## Rb2CdGeSe4 in I-4, I-4 order with 33% unlike pairs
evGW0@PBEsol results
computed band-gap energy: 1.95 eV

## Mo2TiPtSe8 (molybdenum titanium platinum selenide) in P2/m, at 2 GPa
r2SCAN+rVV10 results
average volume per atom: 20.6 Å3/atom

## SnC (tin carbide) in P63mc, -1.6% uniaxial strain along [11-20]
optB88-vdW results
hole effective mass m_h* harmonically averaged over directions: 0.260 m0
strain energy per atom: 3.083 meV per atom
uniaxial stress (tension positive): -3.731 GPa

## MgCd3SeTe3 in R3m
PET-OMAD-S (machine-learned potential) results
average volume per atom: 32.3 Å3/atom

## GdCu2O4 in I41/a
MACE-MPA-0 (machine-learned potential) results
single-crystal elastic constant C44: 53.71 GPa
ν_VRH: 0.343
longitudinal wave speed c_L in a polycrystal: 5.507 km/s
S-wave velocity of the polycrystalline material: 2.693 km/s
Debye temperature from elastic constants: 399.3 K

## Hg4AgCuAl2 intermetallic in R-3m
AM05 results
computed band-gap energy: 0.00 eV

## TaAg5Zn4 intermetallic in P4/mmm
MACE-MPA-0 (machine-learned potential) results
bulk elastic modulus: 89 GPa

## Pb4Sn4SeTe7 in R3m
r²SCAN results
remark: doubtful
conduction-band effective mass: 0.14 m0

## PtLi7 in Fm-3m, +1% biaxial strain in the (001) plane
r²SCAN results
remark: doubtful: the k-mesh, or the interpolation on it, may be too coarse
DOS within ~0.2 eV of E_F: 0.329 states/eV per atom

## CoCu in Pm-3m
HSE06 results
computed band-gap energy: 0.00 eV

## Zr4NiPt3Ge4 (zirconium nickel platinum germanide) in Pm, -3% uniaxial strain along [010]
r²SCAN results
lattice constant a: 6.743 angstrom
cell length b: 3.838 angstrom
cell length c: 7.689 angstrom
D_calc: 10.84 g cm⁻³
mean distance to the closest neighbouring atom: 2.569 angstrom
shortest Pt nearest-neighbour distance: 2.487 angstrom

## YZnAl4 intermetallic in F-43m, on the lattice of YMgAl4
PBEsol results
DOS within ~0.2 eV of E_F: 0.687 states/eV per atom

## Sc2PSb in P63/mmc
HSE06 results
remark: without LO-TO splitting
highest-frequency Γ mode without LO–TO splitting: 306 cm-1

## MoPt2Cd intermetallic in P4/mmm
LDA results
DOS within ~0.4 eV of E_F: 0.539 states/eV per atom

## LiLa2NbO6 (lithium lanthanum niobium oxide) in P21/c
mBEEF results
computed band-gap energy: 3.98 eV

## V2N (vanadium nitride) in P42/mnm
mBEEF results
average volume per atom: 10.6 Å3/atom

## Pt5CuP (platinum copper phosphide) in P4/mmm, -2.4% uniaxial strain along [100]
r²SCAN results
average volume per atom: 14.8 Å3/atom

## CaPd4O8 (calcium palladium oxide) in R-3m, on the lattice of CaNi4O8
r²SCAN results
computed band-gap energy: 0.00 eV

## SrCaFeGeO6 in F-43m
CHGNet 0.3.0 (machine-learned potential) results
remark: without LO-TO splitting
highest-frequency Γ mode without LO–TO splitting: 741 cm-1

## CdHg3STe3 in Amm2, on the lattice of MgHg3STe3
HSEsol results
computed band-gap energy: 0.00 eV

## GeH2Br2 in C2/c
r2SCAN+D3(BJ) results
average volume per atom: 22.5 Å3/atom

## NbMoAs4 (niobium molybdenum arsenide) in P2/m
LDA results
computed band-gap energy: 0.00 eV

## Ba3BiO (barium bismuth oxide) in Pm-3m, +2% biaxial strain in the (111) plane
r²SCAN results
DOS within ~0.2 eV of E_F: 0.538 states/eV per atom
strain energy per atom: 5.407 meV per atom
average of the two in-plane principal stresses (tension taken as positive): 1.424 GPa

## Cs2PbF6 (cesium lead fluoride) in Fm-3m
PBEsol results
conduction-band effective mass: 1.10 m0